Calculations on an In dopant on a Ti site in tetragonal perovskite PbTiO₃ with r2SCAN yield a Bader charge on In for defect charge state q = -1 of 1.96 e.

Calculations on a top In atom (originally bonded to 5 O) carrying 3 Cl and 1 CH3CN (the surface has 3 H on its O atoms) on In₂O₃ (bixbyite), (111) surface, no adsorbates (1.78 nm² cell) with r2SCAN+rVV10 (remark: a state may be metastable) yield an In Bader charge of 1.81 e, a total net charge on the ligands (Bader) of -1.78 e, an outward displacement of the In atom of 2.62 Å, a shortest bond distance from the In atom to the surface of 2.14 Å and a residual coordination number of the In atom to the surface of 1.

With r2SCAN, we obtain for an In dopant on a B site in c-BAs a Bader charge on In for defect charge state q = 0 of 0.68 e.

Calculations on a top In atom (originally bonded to 6 F) carrying 1 Br (the surface has 1 F fewer) on InF₃(011̄2) facet (1.17 nm² cell) with r2SCAN+rVV10 yield an In Bader charge of 2.13 e, an outward displacement of the In atom of 0.07 Å, a shortest bond distance from the In atom to the surface of 2.07 Å and a residual coordination number of the In atom to the surface of 5.

Calculations on In on Zr's site in ZrO2 (P42/nmc) with r2SCAN (remark: this charge state isn't settled) yield a Bader charge on In for defect charge state q = +1 of 2.02 e and a Bader charge on In for defect charge state q = -3 of 1.05 e.

With r2SCAN+rVV10, we obtain for In on W's site in 2H-WS2 (P63/mmc) a Bader charge on In for defect charge state q = 0 of 1.36 e and a Bader charge on In for defect charge state q = -2 of 1.39 e.

With r2SCAN+rVV10, we obtain for an In dopant on a Sn site in α-SnO a Bader charge on In for defect charge state q = -1 of 0.82 e.

With r2SCAN, we obtain for In on Ta's site in ferroelectric LiTaO3 (R3c) a Bader charge on In for defect charge state q = +2 of 2.00 e and a Bader charge on In for defect charge state q = -2 of 2.03 e.